PF3(ads) → PF2(ads) + F(ads) on Si-terminated Mo5Si3(110) | rev-vdW-DF2 | breaking P-F bond distance at the TS 1.93 angstrom | magnitude of the TS imaginary frequency with the slab atoms held fixed 220 cm^-1 | total net Bader charge of the adsorbed species in the TS geometry -0.60 e | ZPE correction to E_a,fwd -0.03 eV